Simulation summary

[band alignment (HSE06, as a correction to r2SCAN)] monoclinic Al₂Te₄O₁₁(102̄) slab (P2₁/c, #14): barrier for electrons from InP by HSE06 = 2.12 eV, barrier for holes from InP by HSE06 = 0.59 eV, limiting barrier from InP by HSE06 at the most stable face = 0.59 eV
[band alignment (HSE06, as a correction to r2SCAN)] Ca3Mn2O7 (Cmc21), (010) surface, atoms: as cut, against: InP: barrier for electrons from InP by HSE06 = -0.70 eV, barrier for holes from InP by HSE06 = 2.03 eV, limiting barrier from InP by HSE06 = -0.70 eV
[band alignment (HSE06, as a correction to r2SCAN)] La3YO6 (R-3), (21-34) surface: barrier for electrons from InP by HSE06 = 4.22 eV, barrier for holes from InP by HSE06 = -0.19 eV, limiting barrier from InP by HSE06 at the most stable face = -0.19 eV
[band alignment (HSE06, as a correction to r2SCAN)] rhombohedral In₆WO₁₂(0001) slab (R3̄, #148): barrier for electrons from InP by HSE06 = -0.11 eV, barrier for holes from InP by HSE06 = 2.46 eV, limiting barrier from InP by HSE06 at the most stable face = -0.11 eV
[band alignment (HSE06, as a correction to r2SCAN)] trigonal BaTa₂O₆(0001) slab (P3̄1m, #162) (remark: about 2.6 eV less on a face of like energy): barrier for electrons from InP by HSE06 = 4.80 eV
[band alignment (HSE06, as a correction to r2SCAN)] Y2GeO5 (C2/c), (20-1) surface, against: InP: barrier for electrons from InP by HSE06 = 2.39 eV, barrier for holes from InP by HSE06 = 2.05 eV, limiting barrier from InP by HSE06 = 2.05 eV
[band alignment (HSE06, as a correction to r2SCAN+rVV10)] double perovskite Sr₂CuTeO₆(110) slab, against: InP (remark: about 1.0 eV less on a face of like energy): barrier for electrons from InP by HSE06 = 2.07 eV
[band alignment (HSE06, as a correction to r2SCAN)] orthorhombic Gd₃GaO₆(110) slab (Cmc2₁, #36): barrier for electrons from InP by HSE06 = 3.39 eV, barrier for holes from InP by HSE06 = 0.54 eV, limiting barrier from InP by HSE06 at the most stable face = 0.54 eV
[band alignment (HSE06, as a correction to r2SCAN)] Ruddlesden-Popper SrNdCoO₄(110) slab (I4mm, #107) (remark: about 0.6 eV more on a face of like energy; 4f levels left out): barrier for electrons from InP by HSE06 = 0.48 eV
[band alignment (HSE06, as a correction to r2SCAN)] beta-Bi₂Ti₄O₁₁(110) slab: barrier for electrons from InP by HSE06 = 0.95 eV, barrier for holes from InP by HSE06 = 1.27 eV, limiting barrier from InP by HSE06 at the most stable face = 0.95 eV
[band alignment (HSE06, as a correction to r2SCAN)] Y2SiO5 (C2/c), (100) surface: barrier for electrons from InP by HSE06 = 3.38 eV, barrier for holes from InP by HSE06 = 1.47 eV, limiting barrier from InP by HSE06 at the most stable face = 1.47 eV
[band alignment (HSE06, as a correction to r2SCAN+U)] wolframite-type MgWO4 (P2/c), (010) surface: barrier for electrons from InP by HSE06 = 1.05 eV, barrier for holes from InP by HSE06 = 2.45 eV, limiting barrier from InP by HSE06 at the most stable face = 1.05 eV
[band alignment (HSE06, as a correction to r2SCAN)] ZrSnO4 (P2/c), (111) surface, against: InP (remark: about 0.4 eV more on a face of like energy): barrier for electrons from InP by HSE06 = 0.99 eV, limiting barrier from InP by HSE06 at the most stable face = 0.99 eV
[band alignment (HSE06, as a correction to r2SCAN)] triclinic BaLa₇Mg₅Nb₃O₂₄(100) slab (P1, #1), against: InP: barrier for electrons from InP by HSE06 = 2.66 eV, barrier for holes from InP by HSE06 = 0.83 eV, limiting barrier from InP by HSE06 = 0.83 eV
[band alignment (HSE06, as a correction to r2SCAN)] tetragonal Cd₃SiO₅(101) slab (P4/nmm, #129): barrier for electrons from InP by HSE06 = -0.19 eV, barrier for holes from InP by HSE06 = 1.35 eV, limiting barrier from InP by HSE06 at the most stable face = -0.19 eV
[band alignment (HSE06, as a correction to r2SCAN)] two-layer pseudowollastonite (CaSiO₃), (101̄) surface: barrier for electrons from InP by HSE06 = 2.24 eV, barrier for holes from InP by HSE06 = 2.95 eV, limiting barrier from InP by HSE06 at the most stable face = 2.24 eV